* surface reaction CC(O)O_ads → CO2_ads + C_ads over Mo(321): harmonic transition-state theory on RPBE//rev-vdW-DF2 (remark: the saddle has no imaginary mode on a rigid slab; the barrier may be too low, as DFT didn't follow the whole path) 200 °C forward rate constant, log10(k/s⁻¹) 3.5, 300 °C forward rate constant, log10(k/s⁻¹) 5.1, 400 °C forward rate constant, log10(k/s⁻¹) 6.3, log10 of the site-normalized backward rate constant in s⁻¹ at unit coverages, 300 °C 5.1
* AlN in the flat-layer P6_3/mmc-type hexagonal structure (planarity imposed), with Ca on 8.33% and Si on 8.33% of cation sites, film constrained in plane to the (0001) net of the wurtzite phase, equibiaxial strain -1%, alloy modeled by one Al40Ca4Si4N48 SQS: LDA (remark: not checked against measurements) lattice constant a 3.092 Å, c-axis lattice constant 4.476 Å
* O-deficient site (V_O) with added F close to the a-Al2O3/a-In3GaZn2O8 interface, 0.4 Å into the a-Al2O3 from interface 2: HSE06 (remark: one site in one model; a nearby site is lower; a lower state of another sort isn't counted; includes a wider rearrangement of the stack; a lower structure may be missing; not checked against measurements) E_b(F) referenced to F interstitial 4.8 Å inside a-Al2O3, bound > 0, E_F = E_V of a-In3GaZn2O8 1.73 eV, binding energy relative to interstitial F 4.8 Å into amorphous Al2O3, bound positive, midgap Fermi level of amorphous In3GaZn2O8 1.73 eV, binding energy (positive if bound) relative to interstitial F 4.8 Å into the amorphous Al2O3, Fermi level at the CBM of amorphous In3GaZn2O8 1.73 eV
* organosilicate glass (SiCOH) with one methyl group to each Si (modelled as Si22C22O33H66), one H2 molecule: PBE0-D3(BJ) on r²SCAN+rVV10 geometries (remark: not checked against measurements; the glass is a bond-switching model) overall permeation barrier along the optimal minimum-energy path (MEP) through the glass, referenced to the isolated gas species (5-cell median) 0.11 eV, median diffusion barrier over 5 cells (highest point on the lowest-barrier path through the glass, relative to the lowest-energy site) 0.24 eV
* clean (0001) surface of cobalt, reaction Ru(EtCp)2 → C14H17Ru* + H* (by C-H scission; Ru(EtCp)2 = bis(ethylcyclopentadienyl)ruthenium) at a full inhibitor layer of acetylacetone (enol) (bound by Hacac → C5H7O2* + ½ H2; 2.7 per nm²), less one molecule per cell,, surface cell area 1.47 nm²: r²SCAN+rVV10 (remark: not checked against measurements; an unconfirmed saddle; the inhibitors move aside, over an unknown barrier) apparent barrier (transition state vs. separated reactants) -0.24 eV, ΔE‡ (from the adsorbed state) 0.77 eV, TS energy on the inhibited surface relative to that on the uninhibited surface, each at its best site 0.37 eV
* amorphous phase of In-Ga-Zn-O with 1:3:2 cation stoichiometry, O vacancy (charge +1; the missing O was bonded to 2 Ga and 1 Zn; nearest metals Ga at 1.7 Å, Zn at 2.9 Å, Ga at 3.0 Å, Ga at 3.1 Å and Ga at 3.3 Å): LAK on r²SCAN geometries (remark: not checked against measurements; a learned potential made the glass; this form is never the stable one in HSE06) second-moment width √M_2 of the full In, Ga and H ESR hyperfine envelope 124.1 mT, overall ESR hyperfine broadening from In, Ga and H nuclei (standard deviation σ, single dominant nucleus excluded) 23.3 mT, participation ratio P of the spin distribution (~170-atom cell, whole cell = 1) 0.024
* bare TiN(100), surface Ti atom (bonded to 5 N, and to F of the adsorbate; level with the adsorbate-free surface's top heavy atom; one of 4 alike) beside intact adsorbed MoF6, coverage 0.86 per nm²: RPBE ΔSCF on r²SCAN+rVV10 geometries (remark: its lab check passed, but had no case like this) E_B(Ti 2p3/2) − E_B(substrate Ti 2p3/2) 0.20 eV
* β-Si3N4(0001) (6.0 NH2/nm², 6.0 NH/nm²), surface N atom (bonded to Si, and to Mo of the adsorbate; accepting an H bond from N; level with the adsorbate-free surface's top heavy atom) beside the adsorbed product of the step N-MoF5* + N2H4 → N-MoF4(NHNH2)* + HF (earlier: MoF6 binds at N-H and loses F as HF), coverage 0.67 × 10¹⁴ cm⁻²: r²SCAN on r²SCAN+rVV10 geometries (remark: the product may have lower forms) ground-state QTAIM charge of N -1.48 e, N Bader charge (core-hole state, incl. hole charge) -1.26 e
* m-HfO2, N interstitial, N↑ − N↓ equivalent to 1 μB at q = -2 and 0 μB at q = -3: r²SCAN (remark: one charge is never the lowest (negative U); the same atoms are lower as another defect; this method missed its lab check) transition level ε(2-/3-) measured from the VBM 2.35 eV, transition level ε(2-/3-) measured down from the CBM 2.24 eV
* gas-phase ion-pair formation e⁻ + PtMe(cod) → PtMe⁻ + cod⁺ + e⁻, cod: 1,5-cyclooctadiene: ωB97M-V//ωB97X-D3(BJ) (remark: not checked against measurements) reaction threshold energy from thermochemistry at 0 K 9.36 eV
* gaseous Mo(OEt)⁺, quintet, cation of: ethoxomolybdenum: ωB97X-D3(BJ) E_ZPE 1.904 eV
* the gas-phase dissociation P(OMe) → P + OCH3: r²SCAN-D4//ωB97X-D3(BJ) (remark: not checked against measurements) bond dissociation energy at 0 K 3.19 eV